CaCu2O6Sr3 (space group Cm, no. 8) | DFT-r2SCAN | C46: 9.3 GPa